Calculated properties

Calculations on the (11-20) surface of In3AlSb4 (P3m1) (11.3 Å film) with DFT-PBEsol yield a surface energy σ of 0.39 J/m^2. Calculations on Ga substituting for Au (site 1 of 3) in Mg4YAu5 (P4/mmm) (1 in 20) with DFT-PBEsol yield a D(E) averaged from about 0.4 eV below to about 0.4 eV above EF of 0.380 states/eV per atom. With HSE12, we obtain for the (11-20) surface of MgGa (P-6m2) (6.3 Å film) (remark: doubtful: it includes the strain energy of another functional's geometry) a surface energy σ of 0.68 J/m^2. With rVV10, we obtain for the calcium cadmium iodide Ca2CdI6 (C2/m, no. 12) a hole conductivity effective mass (directional harmonic mean) of 0.576 m₀, a G_VRH of 8.30 GPa, a Hill-averaged Young's modulus of 21.46 GPa and a polycrystalline Poisson's ratio ν (Hill average) of 0.293.